Computed values

formula  case  theory  remark  result
amorphous In-Ga-Zn oxide (In:Ga:Zn = 2:1:3)  O atom (bonded to 1 In, 1 Ga and 1 Zn; to 2 In, 1 Ga and 1 Zn without the defect; 2.65 Å from the defect) at an O vacancy holding two H (charge +2; as one H on metal and a hydroxyl; the missing O was bonded to 4 In; nearest metals In at 2.2 Å, In at 2.2 Å, In at 2.5 Å, Zn at 3.0 Å and In at 3.1 Å)  LAK on r2SCAN geometries  such values missed their lab check; a learned potential made the glass; includes a lasting rearrangement of the glass  NQCC C_Q for ¹⁷O 4.33 MHz
amorphous indium gallium zinc oxide with an atomic ratio of In:Ga:Zn = 1:2:1  O atom (bonded to 1 In, 1 Ga and 2 Zn; 2.77 Å from the defect) at an O vacancy (charge +2; the missing O was bonded to 2 In and 1 Ga; nearest metals Ga at 2.4 Å, In at 2.4 Å, In at 2.4 Å, Zn at 3.0 Å and In at 3.6 Å)  r²SCAN  such values missed their lab check; a learned potential made the glass  NQCC C_Q for ¹⁷O 4.14 MHz; quadrupolar asymmetry parameter η$_Q$ 0.89